1. gas-phase reaction [Ga(OtBu)]2 → 2 Ga(OtBu): ωB97M-V//PBE0-D3(BJ) (remark: not checked against measurements) dissociation enthalpy at 298 K 116.3 kJ/mol, reaction Gibbs energy, ΔrG, at T = 298 K and p = 1 bar 55 kJ/mol, reaction Gibbs energy, ΔrG, at T = 500 K and p = 1 bar 13 kJ/mol, reaction Gibbs energy, ΔrG, at T = 700 K and p = 1 bar -28 kJ/mol
2. gas-phase reaction [VPh4]2 → 2 VPh4: ωB97M-V//PBE0-D3(BJ) (remark: not checked against measurements; a ground state's spin is unsure; the dimer is a loose pair) dissociation enthalpy at 298 K 64.3 kJ/mol, reaction Gibbs energy, ΔrG, at T = 298 K and p = 1 bar -7 kJ/mol, reaction Gibbs energy, ΔrG, at T = 500 K and p = 1 bar -58 kJ/mol, reaction Gibbs energy, ΔrG, at T = 700 K and p = 1 bar -108 kJ/mol
3. gas-phase reaction [BeF2]2 → 2 BeF2: ωB97M-V//PBE0-D3(BJ) (remark: not checked against measurements) dissociation enthalpy at 298 K 147.6 kJ/mol, reaction Gibbs energy, ΔrG, at T = 298 K and p = 1 bar 106 kJ/mol, reaction Gibbs energy, ΔrG, at T = 500 K and p = 1 bar 76 kJ/mol, reaction Gibbs energy, ΔrG, at T = 700 K and p = 1 bar 47 kJ/mol
4. the gas-phase reaction [Li(OMe)]2 → 2 Li(OMe): ωB97M(2)//PBE0-D3(BJ) (remark: not checked against measurements) dissociation enthalpy at 298 K 235.3 kJ/mol